First-principles data

Crystal & Symmetry & Theory & Remark & Energy of mixing from LaAl2Si2 and LaAl2Sn2 in the I4/mmm structure [meV/atom] \\
\hline
orthorhombic SnAl2LaSi & Cmcm & mBEEF & doubtful: the cell and its end members may not have kept one structure & 28.63 \\